{"formula": "Ge3Si2Sn", "sg": "I-4m2", "case": "+1% strain applied along the [001] axis", "xc": "HSE06", "calculated bandgap energy [eV]": 0.83}
{"formula": "AgCLa2Ru", "sg": "P4/mmm", "xc": "HISS", "calculated bandgap energy [eV]": 0.00}
{"formula": "HgSTe2Zn2", "sg": "Imm2", "xc": "HISS", "calculated bandgap energy [eV]": 1.46}
{"formula": "Ba3Se5Ti", "sg": "I4/mcm", "xc": "EV93", "calculated bandgap energy [eV]": 1.37}